Within DFT-PBEsol, intermetallic BaPd$_{2}$Bi$_{2}$ (space group P4/mmm) (remark: without LO-TO splitting) is found to have a highest-frequency Γ mode without LO–TO splitting of 168 cm-1.
the platinum cobalt silicide PtCoSi$_{4}$ (space group P4/mmm) was studied in SevenNet-l3i5 (machine-learned potential) (remark: without LO-TO splitting), where its highest-frequency Γ mode without LO–TO splitting equals 361 cm-1.